Computed values

At the r²SCAN level, ZrHfSr₂O₆ [I4/m, No. 87] shows an electron effective mass of 0.66 m0.